DFT results

Calculations on the band of the Hf-O stretch of OH bonded to Hf (mixed with the bend of OH bonded to Hf; the 3rd highest in wavenumber of 3 such; 2 modes per cell) at the reacting site before the step Hf-O-H* + TiCl4 → Hf-O-TiCl3* + HCl (earlier: HfCl4 binds at O-H and loses Cl as HCl, then H2O replaces the grafted group's Cl with OH, releasing HCl (three times)) on low-cristobalite SiO<sub>2</sub>(101) (single-silanol coverage: 4.9 nm⁻²) (1.6 nm² supercell) with DFT-PBEsol yield an average length of the bonds undergoing the stretching vibration of 2.028 Å.